SrCl₂ in Pnnm, orthorhombic, (100) slab, d_slab = 9.9 Å | HSE06@PBE | calculated smallest direct gap: 6.366 eV; vs experimental value: bulk SrCl2 (Fm-3m): band gap 7.5 eV
cubic CdS in F-43m, cubic, (110) slab, d_slab = 8.4 Å | HSE06@PBE | calculated band gap: 2.49 eV; vs experimental value: bulk CdS (zincblende, F-43m): band gap 2.4 eV (300 K, direct)
Hf2S in P63/mmc, neutral Hf vacancy, 24-atom cell | rSCAN (remark: doubtful) | near-Fermi-level density of states (DOS, window half-width ≈ 0.4 eV): 0.409 states/eV per atom
Mo4S3Te5 in Pm, sheet, 2 layers | r2SCAN+rVV10 | near-Fermi-level density of states (DOS, window half-width ≈ 0.2 eV): 0.268 states/eV per atom
AlBaSi in P-6m2, hexagonal, (11-20) slab, d_slab = 10.7 Å | DFT-PBEsol | near-Fermi-level density of states (DOS, window half-width ≈ 0.2 eV): 0.634 states/eV per atom
Al₄CuIr in I422, tetragonal, (100) slab, d_slab = 6.1 Å | DFT-PBE | near-Fermi-level density of states (DOS, window half-width ≈ 0.2 eV): 0.403 states/eV per atom
Sn₄Cu₃Au in C2/m, monoclinic, (010) slab, d_slab = 6.3 Å | DFT-PBEsol | near-Fermi-level density of states (DOS, window half-width ≈ 0.2 eV): 0.500 states/eV per atom
InAl3As4 in I4/mmm, Si substituting for Al (site 2 of 2), 1 in 12 | SevenNet-l3i5 (machine-learned potential) | substitution energy E_sub: 0.46 eV
AlNaGe in P4/nmm, tetragonal, neutral Ge antisite on the Al site (Ge(Al)), pure-element reservoirs, 24-atom supercell | DFT-PBE | defect formation energy: 0.63 eV
AlFeLa₂O₆ in R-3, rhombohedral, neutral Al vacancy (V(Al)), simulation box of 40 atoms | DFT-PBEsol (remark: doubtful) | total spin magnetic moment of the cell: 17 Bohr magnetons
CdMgSSe in P3m1, trigonal, (11-20) slab, d_slab = 4.2 Å | DFT-r2SCAN | ionisation energy: 6.61 eV
SnCdPb₄Te₆ in P-3m1, trigonal, In on the Pb site (In(Pb)) (site 2 of 2), 1-in-12 replacement | DFT-r2SCAN (remark: doubtful) | total spin magnetic moment of the cell: 0.463 Bohr magnetons | maximum site-projected spin moment: 0.083 Bohr magnetons
Al₂PAs in R3m, rhombohedral | PW91 | reciprocal of the direction-averaged inverse hole effective mass: 0.283 m_0
Cd₂SiGeAs₄ in I-4, tetragonal, neutral Si vacancy (V(Si)), simulation box of 32 atoms | DFT-r2SCAN | mean outward displacement of first-shell atoms from the defect site: -0.554 Å | largest host-atom relaxation distance: 0.632 Å
LuY₃O₆ in Cm, monoclinic | MACE-MPA-0 (machine-learned potential) | transverse sound velocity vt of the polycrystalline aggregate: 2.542 km/s | Debye temperature ΘD from the average sound velocity: 357.6 K
Ga₃AsSb₂ in Cm, monoclinic, In on the Ga site (In(Ga)) (next to 2 As and 2 Sb), 1-in-15 replacement | SevenNet-l3i5 (machine-learned potential) | substitution energy E_sub: 0.01 eV